{"formula": "rhombohedral Pt3Sn4", "sg": "R-3m", "xc": "r²SCAN", "resistivity rise at 300 K [% per K]": 0.34, "resistivity at 77 K [μΩ cm]": 2.9, "resistivity of 8nm wire along best of three axes at 300 K [μΩ cm]": 24, "current weighted mean free path at 300 K [nm]": 11, "Drude lifetime at 300 K [fs]": 9.9, "electronic thermal conductivity by Wiedemann Franz at 300 K [W/(m K)]": 55}
{"formula": "Nb3B2", "sg": "P4/mbm", "xc": "r²SCAN", "resistivity rise at 300 K [% per K]": 0.43, "resistivity at 77 K [μΩ cm]": 0.62, "resistivity of 8nm wire along best of three axes at 300 K [μΩ cm]": 18, "current weighted mean free path at 300 K [nm]": 18, "Drude lifetime at 300 K [fs]": 25, "electronic thermal conductivity by Wiedemann Franz at 300 K [W/(m K)]": 83}
{"formula": "CaMgGa", "sg": "P-62m", "xc": "r²SCAN", "resistivity rise at 300 K [% per K]": 0.36, "resistivity at 77 K [μΩ cm]": 4.6, "resistivity of 8nm wire along best of three axes at 300 K [μΩ cm]": 21, "current weighted mean free path at 300 K [nm]": 6.4, "Drude lifetime at 300 K [fs]": 11, "electronic thermal conductivity by Wiedemann Franz at 300 K [W/(m K)]": 27}
{"formula": "FeSi-type RhSn", "xc": "r²SCAN", "resistivity rise at 300 K [% per K]": 0.35, "resistivity at 77 K [μΩ cm]": 8.3, "resistivity of 8nm wire along best of three axes at 300 K [μΩ cm]": 110, "current weighted mean free path at 300 K [nm]": 11, "Drude lifetime at 300 K [fs]": 28, "electronic thermal conductivity by Wiedemann Franz at 300 K [W/(m K)]": 15}
{"formula": "tetragonal La2PtAuAl6", "sg": "P4mm", "xc": "r²SCAN", "resistivity rise at 300 K [% per K]": 0.37, "resistivity at 77 K [μΩ cm]": 4.1, "resistivity of 8nm wire along best of three axes at 300 K [μΩ cm]": 45, "current weighted mean free path at 300 K [nm]": 8.0, "Drude lifetime at 300 K [fs]": 11, "electronic thermal conductivity by Wiedemann Franz at 300 K [W/(m K)]": 28}
{"formula": "B2 HfRu", "xc": "r²SCAN", "resistivity rise at 300 K [% per K]": 0.37, "resistivity at 77 K [μΩ cm]": 0.76, "resistivity of 8nm wire along best of three axes at 300 K [μΩ cm]": 37, "current weighted mean free path at 300 K [nm]": 52, "Drude lifetime at 300 K [fs]": 50, "electronic thermal conductivity by Wiedemann Franz at 300 K [W/(m K)]": 130}
{"formula": "monoclinic Zr4C3", "sg": "C2/m", "xc": "r²SCAN", "resistivity rise at 300 K [% per K]": 0.46, "resistivity at 77 K [μΩ cm]": 2.2, "resistivity of 8nm wire along best of three axes at 300 K [μΩ cm]": 39, "current weighted mean free path at 300 K [nm]": 7.6, "Drude lifetime at 300 K [fs]": 15, "electronic thermal conductivity by Wiedemann Franz at 300 K [W/(m K)]": 24}
{"formula": "tetragonal ThGeSe", "sg": "I4/mmm", "xc": "PBEsol + SOC", "resistivity rise at 300 K [% per K]": 0.34, "resistivity at 77 K [μΩ cm]": 7.2, "resistivity of 8nm wire along best of three axes at 300 K [μΩ cm]": 53, "current weighted mean free path at 300 K [nm]": 12, "Drude lifetime at 300 K [fs]": 8.6, "electronic thermal conductivity by Wiedemann Franz at 300 K [W/(m K)]": 21}
{"formula": "cubic Zr4C3N", "sg": "Pm-3m", "xc": "r²SCAN", "resistivity rise at 300 K [% per K]": 0.49, "resistivity at 77 K [μΩ cm]": 1.1, "resistivity of 8nm wire along best of three axes at 300 K [μΩ cm]": 31, "current weighted mean free path at 300 K [nm]": 11, "Drude lifetime at 300 K [fs]": 13, "electronic thermal conductivity by Wiedemann Franz at 300 K [W/(m K)]": 42}
{"formula": "B2 WMo", "sg": "Pm-3m", "xc": "PBEsol + SOC", "resistivity rise at 300 K [% per K]": 0.38, "resistivity at 77 K [μΩ cm]": 0.77, "resistivity of 8nm wire along best of three axes at 300 K [μΩ cm]": 16, "current weighted mean free path at 300 K [nm]": 14, "Drude lifetime at 300 K [fs]": 14, "electronic thermal conductivity by Wiedemann Franz at 300 K [W/(m K)]": 110}
{"formula": "monoclinic Y5S7", "sg": "C2/m", "xc": "r²SCAN", "resistivity rise at 300 K [% per K]": 0.37, "resistivity at 77 K [μΩ cm]": 11, "resistivity of 8nm wire along best of three axes at 300 K [μΩ cm]": 59, "current weighted mean free path at 300 K [nm]": 8.2, "Drude lifetime at 300 K [fs]": 14, "electronic thermal conductivity by Wiedemann Franz at 300 K [W/(m K)]": 9.5}
{"formula": "tetragonal BaCuIn2Sn", "sg": "I4mm", "xc": "r²SCAN", "resistivity rise at 300 K [% per K]": 0.34, "resistivity at 77 K [μΩ cm]": 4.6, "resistivity of 8nm wire along best of three axes at 300 K [μΩ cm]": 37, "current weighted mean free path at 300 K [nm]": 9.6, "Drude lifetime at 300 K [fs]": 11, "electronic thermal conductivity by Wiedemann Franz at 300 K [W/(m K)]": 33}
{"formula": "orthorhombic Zr3ZnO", "sg": "Cmcm", "xc": "r²SCAN", "resistivity rise at 300 K [% per K]": 0.37, "resistivity at 77 K [μΩ cm]": 8.4, "resistivity of 8nm wire along best of three axes at 300 K [μΩ cm]": 34, "current weighted mean free path at 300 K [nm]": 3.0, "Drude lifetime at 300 K [fs]": 7.3, "electronic thermal conductivity by Wiedemann Franz at 300 K [W/(m K)]": 13}
{"formula": "tetragonal La2Ru3RhGe4", "sg": "P-4m2", "xc": "r²SCAN", "resistivity rise at 300 K [% per K]": 0.36, "resistivity at 77 K [μΩ cm]": 4.2, "resistivity of 8nm wire along best of three axes at 300 K [μΩ cm]": 27, "current weighted mean free path at 300 K [nm]": 8.2, "Drude lifetime at 300 K [fs]": 15, "electronic thermal conductivity by Wiedemann Franz at 300 K [W/(m K)]": 29}
{"formula": "hexagonal YHg3", "sg": "P6_3/mmc", "xc": "r²SCAN", "resistivity rise at 300 K [% per K]": 0.34, "resistivity at 77 K [μΩ cm]": 6.2, "resistivity of 8nm wire along best of three axes at 300 K [μΩ cm]": 42, "current weighted mean free path at 300 K [nm]": 5.3, "Drude lifetime at 300 K [fs]": 6.7, "electronic thermal conductivity by Wiedemann Franz at 300 K [W/(m K)]": 27}
{"formula": "tetragonal BaPtGe3", "sg": "I4mm", "xc": "PBEsol + SOC", "resistivity rise at 300 K [% per K]": 0.36, "resistivity at 77 K [μΩ cm]": 3.5, "resistivity of 8nm wire along best of three axes at 300 K [μΩ cm]": 41, "current weighted mean free path at 300 K [nm]": 9.4, "Drude lifetime at 300 K [fs]": 12, "electronic thermal conductivity by Wiedemann Franz at 300 K [W/(m K)]": 35}